First-principles data

r2SCAN gives Mg incorporated on the Nb sublattice (4-fold site) in tetragonal Nb4N3 (1/20 substitution) a density of states within about 0.4 eV of the Fermi energy of 0.379 states/eV per atom.
HISS gives Ge substituting for As (site 1 of 2) in Ca8As5P (I-4) (1 in 10) a density of states within about 0.4 eV of the Fermi energy of 0.265 states/eV per atom.
r2SCAN gives P incorporated on the Si sublattice in La4SiAs2Se (P2/m) (1/4 substitution) (remark: doubtful: the average over energy may be far from the value at the Fermi level itself, and can even change the other way) a density of states within about 0.4 eV of the Fermi energy of 0.215 states/eV per atom.
optPBE-vdW gives ZnFeTa4 (P4/mcc) a density of states within about 0.4 eV of the Fermi energy of 1.070 states/eV per atom.
r²SCAN+rVV10 gives a neutral vacancy on the Ag sublattice in CuAgCo2 (I4/mmm) (calculated in a cell of 36 atoms) a density of states within about 0.4 eV of the Fermi energy of 0.598 states/eV per atom, a spin polarization near the Fermi level of -54.93 %, a M_tot per cell of 33.94 Bohr magnetons and a largest local spin magnetic moment μ_spin of 2.033 Bohr magnetons.
r²SCAN-L predicts that WV3O8 (Immm) has a density of states within about 0.4 eV of the Fermi energy of 0.416 states/eV per atom, a spin polarization near the Fermi level of 96.14 % and a largest local spin magnetic moment μ_spin of 1.640 Bohr magnetons.
r²SCAN+SOC gives θ-TaN (P-6m2) a density of states within about 0.4 eV of the Fermi energy of 0.029 states/eV per atom.
HSE06 gives Ni incorporated on the Sn sublattice in Sn2Co (I4/mcm) (with 6.25% nickel) a density of states within about 0.4 eV of the Fermi energy of 0.390 states/eV per atom.
r2SCAN predicts that W2VGeSi5 (I4mm) has a density of states within about 0.4 eV of the Fermi energy of 0.245 states/eV per atom.
LDA predicts that Ni incorporated on the Co sublattice in Sn6AuCo (R-3) (1/4 substitution) has a density of states within about 0.4 eV of the Fermi energy of 0.488 states/eV per atom.
SG4 gives Ca5Cu2Cd (I4/mcm) a density of states within about 0.4 eV of the Fermi energy of 0.702 states/eV per atom.
PBEsol predicts that neutral H in an interstitial position in TiZr2Mg (P4/mmm) (calculated in a cell of 36 atoms) has a density of states within about 0.4 eV of the Fermi energy of 0.885 states/eV per atom.
r2SCAN predicts that SrCaPt8B2 (P-31m) has a density of states within about 0.4 eV of the Fermi energy of 0.477 states/eV per atom.
r²SCAN+SOC predicts that Cd incorporated on the Pd sublattice in Ag3PdLa4 (P4/mmm) (1/4 substitution) has a density of states within about 0.4 eV of the Fermi energy of 0.878 states/eV per atom.
r²SCAN+D3(BJ) predicts that A15 AlV3 has a density of states within about 0.4 eV of the Fermi energy of 1.413 states/eV per atom.
r2SCAN predicts that Na incorporated on the Hf sublattice in ordered Hf0.5Zr0.5V2 (F-43m) (1/4 substitution) has a density of states within about 0.4 eV of the Fermi energy of 1.440 states/eV per atom.
r²SCAN+rVV10+SOC gives neutral antisite Al on the Zn sublattice in AlZnBa4 (P4/mmm) (calculated in a cell of 24 atoms) a density of states within about 0.4 eV of the Fermi energy of 0.850 states/eV per atom.
r2SCAN predicts that Al6CuRu3 (Amm2) has a density of states within about 0.4 eV of the Fermi energy of 0.324 states/eV per atom.
AM05 predicts that Zn4Pt2Sr (P42/mnm) has a density of states within about 0.4 eV of the Fermi energy of 0.292 states/eV per atom.
r²SCAN+rVV10 predicts that Cu6PdNiRu2Co4 (Amm2) has a density of states within about 0.4 eV of the Fermi energy of 0.797 states/eV per atom, a spin polarization near the Fermi level of -30.48 % and a largest local spin magnetic moment μ_spin of 2.084 Bohr magnetons.
PBEsol gives ordered Ge0.5SiSn0.5C (Pmm2) a density of states within about 0.4 eV of the Fermi energy of 0.168 states/eV per atom.
r²SCAN+rVV10 gives neutral antisite Ge on the Al sublattice in Al2Co2Ge (P-3m1) (calculated in a cell of 30 atoms) a density of states within about 0.4 eV of the Fermi energy of 0.545 states/eV per atom.
r2SCAN predicts that Y incorporated on the Ca sublattice in Ag2Ca (Imma) (1/8 substitution) has a density of states within about 0.4 eV of the Fermi energy of 0.434 states/eV per atom.
r²SCAN+D3(BJ) predicts that a neutral vacancy on the Pt sublattice in 1T-PtSe2 (P-3m1) (calculated in a cell of 27 atoms) (remark: doubtful: the cell, or its vacuum, may be too small for this result) has a density of states within about 0.4 eV of the Fermi energy of 0.235 states/eV per atom.